[rVV10] InSb3S2Te4 (P1), sheet, 1 layer: ionisation energy = 5.59 eV
[hybrid DFT (HSE06)] NaAsS2 (#15), (001) surface, 5.5 Å thick: ionisation energy = 5.75 eV
[hybrid DFT (HSE06)] SrZnO2 (R-3m), (11-20) surface, 3.8 Å film: ionisation energy = 6.31 eV
[DFT (PBEsol)] SnWMoS6, 2D form: ionisation energy = 5.62 eV
[HSE06@PBE] NaReO4 (#88), (001) surface, 8.7 Å thick: ionisation energy = 9.26 eV
[optB88-vdW] Hf3Se4Te2 (#12), 2D form, 2 ML: ionisation energy = 5.21 eV
[DFT (LDA)] Cs2TlVSe4 (#121), (001) surface, 11.5 Å thick: ionisation energy = 4.77 eV
[DFT (PBEsol)] Mg2CdSe3 (#9), (010) surface, 6.3 Å thick: ionisation energy = 6.00 eV
[HSE12s] Mg2AgAlS4 (#121), (100) surface, 11.3 Å thick: ionisation energy = 6.98 eV
[HISS] Mg2CuAs2O8 (#2), (001) surface, 6.2 Å thick: ionisation energy = 9.77 eV
[hybrid DFT (HSE06)] Rb2TlBr3 (#71), (010) surface, 10.1 Å thick: ionisation energy = 6.15 eV
[DFT (LDA)] LaAuO (P4/nmm), (101) surface, 14.1 Å film: ionisation energy = 4.48 eV
[DFT (PBEsol)] BaGaSnSb3 (#11), (010) surface, 4.5 Å thick: ionisation energy = 3.78 eV
[SCAN+rVV10] LuTeH (#187), (11-20) surface, 3.9 Å thick: ionisation energy = 5.88 eV
[DFT (r2SCAN)] BaSiTe3 (P-1), (100) surface, 5.6 Å film: ionisation energy = 5.15 eV
[hybrid DFT (HSE06)] KAuC2 (#123), (110) surface, 12.0 Å thick: ionisation energy = 5.57 eV